First-principles data

At the DFT-r2SCAN level, TiMnRuSb in No. 216 shows a band center of the strongest IR absorption of 229 cm⁻¹, an infrared intensity IIR of the strongest IR-active phonon of 3562 km/mol, a total integrated IR intensity of 5498 km/mol and a maximum polar-mode LO frequency ωLO of 336 cm⁻¹.

At the DFT-r2SCAN level, CaLa2TiO6 in P21/c shows a band center of the strongest IR absorption of 346 cm⁻¹, an infrared intensity IIR of the strongest IR-active phonon of 1419 km/mol, a total integrated IR intensity of 11797 km/mol and a maximum polar-mode LO frequency ωLO of 654 cm⁻¹.

According to r2SCAN+U and HSE06, CaFe2O(BO3)2 in No. 155 has a band center of the strongest IR absorption of 1234 cm⁻¹, an infrared intensity IIR of the strongest IR-active phonon of 6155 km/mol, a total integrated IR intensity of 10501 km/mol and a maximum polar-mode LO frequency ωLO of 1372 cm⁻¹.

According to DFT-r2SCAN, Ba2Zn7F18 in No. 2 has a band center of the strongest IR absorption of 294 cm⁻¹, an infrared intensity IIR of the strongest IR-active phonon of 644 km/mol, a total integrated IR intensity of 5876 km/mol and a maximum polar-mode LO frequency ωLO of 525 cm⁻¹.

At the DFT-r2SCAN level, Ac2O3 in P-3m1 shows a band center of the strongest IR absorption of 174 cm⁻¹, an infrared intensity IIR of the strongest IR-active phonon of 1868 km/mol, a total integrated IR intensity of 4298 km/mol and a maximum polar-mode LO frequency ωLO of 520 cm⁻¹.

According to r2SCAN+U and HSE06, NiSn3(PO4)4 in Pm has a band center of the strongest IR absorption of 1065 cm⁻¹, an infrared intensity IIR of the strongest IR-active phonon of 2124 km/mol, a total integrated IR intensity of 18250 km/mol and a maximum polar-mode LO frequency ωLO of 1280 cm⁻¹.

At the DFT-r2SCAN level, CaAgBiS3 in No. 11 shows a band center of the strongest IR absorption of 155 cm⁻¹, an infrared intensity IIR of the strongest IR-active phonon of 775 km/mol, a total integrated IR intensity of 3455 km/mol and a maximum polar-mode LO frequency ωLO of 276 cm⁻¹.

According to r2SCAN+U and HSE06, La2ScTiO6 in No. 14 has a band center of the strongest IR absorption of 317 cm⁻¹, an infrared intensity IIR of the strongest IR-active phonon of 1511 km/mol, a total integrated IR intensity of 11035 km/mol and a maximum polar-mode LO frequency ωLO of 676 cm⁻¹.

According to r2SCAN+rVV10 and r2SCAN, Bi2WO4(TeO3)2 in No. 15 has a band center of the strongest IR absorption of 547 cm⁻¹, an infrared intensity IIR of the strongest IR-active phonon of 4192 km/mol, a total integrated IR intensity of 17096 km/mol and a maximum polar-mode LO frequency ωLO of 899 cm⁻¹.

According to r2SCAN+U and HSE06, Ba2NbVO6 in No. 139 has a band center of the strongest IR absorption of 216 cm⁻¹, an infrared intensity IIR of the strongest IR-active phonon of 6542 km/mol, a total integrated IR intensity of 14840 km/mol and a maximum polar-mode LO frequency ωLO of 713 cm⁻¹.

At the DFT-r2SCAN level, LiCuO in No. 139 shows a band center of the strongest IR absorption of 588 cm⁻¹, an infrared intensity IIR of the strongest IR-active phonon of 524 km/mol, a total integrated IR intensity of 1102 km/mol and a maximum polar-mode LO frequency ωLO of 654 cm⁻¹.

At the DFT-r2SCAN level, wurtzite-stannite Li2CdGeS4 shows a band center of the strongest IR absorption of 356 cm⁻¹, an infrared intensity IIR of the strongest IR-active phonon of 463 km/mol, a total integrated IR intensity of 2585 km/mol and a maximum polar-mode LO frequency ωLO of 438 cm⁻¹.